{"formula": "thallium cerium nickel fluoride TlCeNiF6", "sg": "P-31c", "xc": "HSE06", "sizes of the largest moments within atomic spheres (Ni) [μB]": 1.76, "sizes of the largest moments within atomic spheres (Ce) [μB]": 0.94}
{"formula": "B2 W0.5Mo0.5", "sg": "Pm-3m", "xc": "r²SCAN", "plasma frequency [eV]": 7.28, "rms Fermi velocity [×10⁵ m/s]": 7.96, "resistivity times mean free path [×10⁻¹⁶ Ω m²]": 7.69}
{"formula": "rruffite (Ca2Cu(AsO4)2·2H2O)", "xc": "r²SCAN shifted to the HSE06 gap", "refractive index at long wavelengths": 1.67, "electronic permittivity": 2.81, "refractive index at 589 nm": 1.69, "birefringence at long wavelengths": 0.039, "birefringence at 589 nm": 0.043, "Abbe number": 63}
{"formula": "rubidium lanthanum magnesium chloride RbLaMgCl6", "sg": "P-31c", "xc": "r²SCAN+rVV10", "volume [Å³ per atom]": 32}
{"formula": "terbium ruthenium germanide Tb2Ru3Ge5", "sg": "Ibam", "xc": "r²SCAN", "electrons per atom (filled shells, Tb 5d)": 2.2, "band centre from the Fermi level (filled shells, Tb 5d) [eV]": -2.91, "electrons per atom (filled shells, Ru 4d)": 7.5, "band centre from the Fermi level (filled shells, Ru 4d) [eV]": -2.58, "electrons per atom (filled shells, Ge 4s)": 1.3, "band centre from the Fermi level (filled shells, Ge 4s) [eV]": -9.23}
{"formula": "platinum vanadium telluride PtV5Te12", "sg": "Cm", "xc": "r²SCAN+rVV10", "volume [Å³ per atom]": 26}
{"formula": "lithium manganese tin sulfide LiMnSnS4", "sg": "Imma", "xc": "r²SCAN", "net magnetic moment [μB per atom]": 0.0}
{"formula": "C7H12N4O5", "sg": "P21", "xc": "HSE06", "calculated least direct gap [eV]": 5.35, "calculated band gap with spin-orbit coupling [eV]": 5.32}